ordered Sr0.75Ca0.25Al2 [P3m1, No. 156] by DFT-r2SCAN -> unscreened Drude plasma energy 4.44 eV, lowest bare plasma energy over all polarisations 3.94 eV, first (lowest) plasmon energy 12.55 eV, negative of the ratio of the real to the imaginary part of the permittivity at 633 nm 0.33, solar absorptance of an opaque sample 34 %, visible transmittance T_vis at a film thickness of 10 nm 27 %
Hf3Pt12In [P4/mmm, No. 123] by DFT-r2SCAN -> unscreened Drude plasma energy 2.80 eV, lowest bare plasma energy over all polarisations 2.74 eV, first (lowest) plasmon energy 13.31 eV, solar absorptance of an opaque sample 44 %, visible transmittance T_vis at a film thickness of 10 nm 13 %, spectral extent of optical hyperbolicity 0.00 eV
La3Pd3In2Sn [Amm2, No. 38] by DFT-r2SCAN -> unscreened Drude plasma energy 3.07 eV, lowest bare plasma energy over all polarisations 2.60 eV, first (lowest) plasmon energy 12.04 eV, solar absorptance of an opaque sample 45 %, visible transmittance T_vis at a film thickness of 10 nm 25 %, spectral extent of optical hyperbolicity 0.00 eV
Y3Zr3TaN8 [R-3m] by DFT-r2SCAN -> unscreened Drude plasma energy 4.42 eV, first (lowest) plasmon energy 1.74 eV, photon-energy span of the clear window above the plasmon 0.00 eV, solar absorptance of an opaque sample 59 %, visible transmittance T_vis at a film thickness of 10 nm 88 %, spectral extent of optical hyperbolicity 0.00 eV
YTiIr2Al [I-4m2] by DFT-r2SCAN -> unscreened Drude plasma energy 3.69 eV, lowest bare plasma energy over all polarisations 3.31 eV, first (lowest) plasmon energy 15.12 eV, solar absorptance of an opaque sample 45 %, visible transmittance T_vis at a film thickness of 10 nm 24 %, spectral extent of optical hyperbolicity 0.00 eV
D019 YMg3 by DFT-r2SCAN -> unscreened Drude plasma energy 3.70 eV, lowest bare plasma energy over all polarisations 3.60 eV, first (lowest) plasmon energy 11.39 eV, negative of the ratio of the real to the imaginary part of the permittivity at 633 nm 0.65, solar absorptance of an opaque sample 35 %, visible transmittance T_vis at a film thickness of 10 nm 32 %
LaSc3Pt2 [Pmc2_1, No. 26] by DFT-r2SCAN -> unscreened Drude plasma energy 1.78 eV, lowest bare plasma energy over all polarisations 1.50 eV, first (lowest) plasmon energy 12.31 eV, negative of the ratio of the real to the imaginary part of the permittivity at 633 nm 0.20, solar absorptance of an opaque sample 45 %, visible transmittance T_vis at a film thickness of 10 nm 31 %
Hf2Ni2Ir [P4/mbm, No. 127] by DFT-r2SCAN -> unscreened Drude plasma energy 3.88 eV, lowest bare plasma energy over all polarisations 3.56 eV, first (lowest) plasmon energy 14.39 eV, negative of the ratio of the real to the imaginary part of the permittivity at 633 nm 0.22, solar absorptance of an opaque sample 41 %, visible transmittance T_vis at a film thickness of 10 nm 29 %
VMo2Al [Ama2, No. 40] by DFT-r2SCAN -> unscreened Drude plasma energy 2.45 eV, lowest bare plasma energy over all polarisations 2.30 eV, first (lowest) plasmon energy 21.49 eV, solar absorptance of an opaque sample 38 %, visible transmittance T_vis at a film thickness of 10 nm 14 %, spectral extent of optical hyperbolicity 0.00 eV
Mg2Pd9As [P4/mmm, No. 123] by DFT-r2SCAN -> unscreened Drude plasma energy 4.07 eV, negative of the ratio of the real to the imaginary part of the permittivity at 633 nm 0.26, solar absorptance of an opaque sample 35 %, visible transmittance T_vis at a film thickness of 10 nm 19 %, spectral extent of optical hyperbolicity 0.00 eV, average imaginary part of the interband relative permittivity (800–2500 nm) 45
Ti5Co4Ag [P4/mmm, No. 123] by DFT-r2SCAN -> unscreened Drude plasma energy 3.53 eV, lowest bare plasma energy over all polarisations 2.86 eV, first (lowest) plasmon energy 14.69 eV, solar absorptance of an opaque sample 47 %, visible transmittance T_vis at a film thickness of 10 nm 25 %, spectral extent of optical hyperbolicity 0.00 eV
BaAlBi2 [P4/nmm] by r2SCAN+rVV10 -> unscreened Drude plasma energy 4.09 eV, lowest bare plasma energy over all polarisations 1.80 eV, first (lowest) plasmon energy 11.23 eV, solar absorptance of an opaque sample 52 %, visible transmittance T_vis at a film thickness of 10 nm 37 %, spectral extent of optical hyperbolicity 0.50 eV
HfNiRhIr [Pmmm, No. 47] by DFT-r2SCAN -> unscreened Drude plasma energy 5.09 eV, lowest bare plasma energy over all polarisations 4.54 eV, first (lowest) plasmon energy 23.10 eV, solar absorptance of an opaque sample 41 %, visible transmittance T_vis at a film thickness of 10 nm 20 %, spectral extent of optical hyperbolicity 0.00 eV
V4Mo3Rh [Pmmm, No. 47] by DFT-r2SCAN -> unscreened Drude plasma energy 4.93 eV, lowest bare plasma energy over all polarisations 4.72 eV, first (lowest) plasmon energy 11.05 eV, negative of the ratio of the real to the imaginary part of the permittivity at 633 nm 0.27, solar absorptance of an opaque sample 32 %, visible transmittance T_vis at a film thickness of 10 nm 16 %
nickel trialuminide [Cmcm, No. 63] by DFT-r2SCAN -> unscreened Drude plasma energy 5.83 eV, lowest bare plasma energy over all polarisations 5.01 eV, first (lowest) plasmon energy 17.45 eV, negative of the ratio of the real to the imaginary part of the permittivity at 633 nm 0.36, solar absorptance of an opaque sample 33 %, visible transmittance T_vis at a film thickness of 10 nm 18 %
SrAg6Ga2 [P4/mmm, No. 123] by DFT-r2SCAN -> unscreened Drude plasma energy 5.60 eV, lowest bare plasma energy over all polarisations 4.95 eV, first (lowest) plasmon energy 7.88 eV, negative of the ratio of the real to the imaginary part of the permittivity at 633 nm 1.4, solar absorptance of an opaque sample 23 %, visible transmittance T_vis at a film thickness of 10 nm 35 %